Calculations on a neutral N vacancy in Ba2N (space group R-3m) (36-atom cell) with DFT-PBE yield a DOS within ~0.4 eV of EF of 0.642 states/eV per atom.
With DFT-PBE, we obtain for the neutral point defect Te_Hf in trigonal HfTe2 (space group P-3m1, trigonal) (supercell of 27 atoms) a DOS within ~0.4 eV of EF of 0.249 states/eV per atom.